Compound; Symmetry; Method; Result
MgPd8Zn2; C2/m; r2SCAN; "shortest Pd–Zn distance 2.59 Å; shortest Mg–Pd distance 2.66 Å"
Cu3PdCl8; C2/m, No. 12; r2SCAN+rVV10; "shortest Cu–Cl distance 2.27 Å; shortest Pd–Cl distance 2.30 Å"
Y5NiAu4; P4/mmm, No. 123; r2SCAN; "shortest Y–Ni distance 2.98 Å; shortest Y–Au distance 3.09 Å"
RbLiMgSe2; C2/m, No. 12; r2SCAN+rVV10; "shortest Li–Se distance 2.53 Å; shortest Mg–Se distance 2.56 Å; shortest Rb–Se distance 3.46 Å"
Ba2TmMoO6; I4/mmm, No. 139; r2SCAN+U; "shortest Mo–O distance 1.91 Å; shortest Tm–O distance 2.19 Å; shortest Ba–O distance 2.94 Å"
V6CrFe2; P-3m1, No. 164; r2SCAN; "shortest Fe–Fe distance 2.50 Å; shortest V–V distance 2.51 Å; shortest V–Cr distance 2.52 Å"
C20H12Ag2O4; C2/c; r2SCAN+rVV10; "shortest H–C distance 1.08 Å; shortest C–O distance 1.26 Å; shortest C–C distance 1.39 Å; shortest Ag–O distance 2.18 Å"
Zr3Ni2Ge4; C2/m, No. 12; r2SCAN; "shortest Ni–Ge distance 2.31 Å; shortest Zr–Ni distance 2.79 Å; shortest Zr–Ge distance 2.82 Å"
Ag2TeI8; C2/m, No. 12; r2SCAN+rVV10; "shortest Ag–I distance 2.76 Å; shortest I–I distance 2.76 Å; shortest Te–I distance 2.94 Å"
Ta5Rh4Pt; P4/mmm, No. 123; r2SCAN; "shortest Ta–Rh distance 2.77 Å; shortest Pt–Pt distance 2.84 Å"
K3Mg2Cl6F; I4/mmm, No. 139; r2SCAN+rVV10; "shortest Mg–F distance 1.92 Å; shortest Mg–Cl distance 2.49 Å; shortest K–Cl distance 3.04 Å"
Pd9Au2Zn; P4/mmm, No. 123; r2SCAN; "shortest Pd–Pd distance 2.71 Å; shortest Pd–Zn distance 2.71 Å; shortest Pd–Au distance 2.78 Å"